Simulation summary

InGaZnO4 (amorphous, low density, 5.53 g/cm³), O atom (of a hydroxyl; neighbours Ga at 1.92 Å (which has 5 O), Zn at 2.09 Å (4 O), Zn at 2.13 Å (4 O); H at 0.979 Å; 0.98 Å from the defect) at interstitial H (charge +1; as a hydroxyl; nearest metals Zn at 2.4 Å, Zn at 2.4 Å, Zn at 2.4 Å, Ga at 2.4 Å and In at 2.7 Å); HSE06 on r2SCAN geometries (remark: such values missed their lab check; a learned potential made the glass); ¹⁷O C_Q: -6.22 MHz; quadrupole asymmetry parameter η: 0.60